Simulation summary

Pt/Al(111) (single adatom, 1.5% biaxial tensile strain); transition-state theory on PBEsol (remark: not checked against measurements; the adatom is metastable, as it's lower once it enters or rearranges the surface; the prefactor is assumed, and may be tenfold off; only a scale, as the barrier is under 3 kT); hop frequency per pathway in the easiest direction at 25 °C: 1.1e+12 s⁻¹; hop frequency per pathway in the easiest direction at 100 °C: 2e+12 s⁻¹; hop frequency per pathway in the easiest direction at 250 °C: 4.1e+12 s⁻¹; hop frequency per pathway in the easiest direction at 400 °C: 6.6e+12 s⁻¹
isolated Cr adatom on Cu(100); transition-state theory on r2SCAN+rVV10 (remark: this method missed its lab check on barriers); hop frequency per pathway in the easiest direction at 25 °C: 1.7e+06 s⁻¹; hop frequency per pathway in the easiest direction at 100 °C: 3.1e+07 s⁻¹; hop frequency per pathway in the easiest direction at 250 °C: 8.5e+08 s⁻¹; hop frequency per pathway in the easiest direction at 400 °C: 5.3e+09 s⁻¹